Computed values

r²SCAN predicts that orthorhombic ScNiRh2B2 (Cccm) has an average distance between Ni and its 4 nearest neighbours of 2.126 angstrom.

PBEsol gives orthorhombic Lu2Mn3NiGe4 (C222) an average distance between Ni and its 4 nearest neighbours of 2.362 angstrom.

PBEsol predicts that La2NiPdMn2Ge4 (C222) has an average distance between Ni and its 4 nearest neighbours of 2.386 angstrom.

r²SCAN gives orthorhombic Ti3NiPd2Ge3 (Amm2) an average distance between Ni and its 4 nearest neighbours of 2.372 angstrom.